With DFT (PBEsol), we obtain for randomly placed P atoms on Ir sites in Ir (Fm-3m) (5.8 per 100 lattice sites) a typical nearest-neighbor distance d(P–P) of 3.70 Å, a typical nearest-neighbor distance from P to Ir of 2.40 Å and a typical nearest-neighbor distance d(Ir–Ir) of 2.68 Å.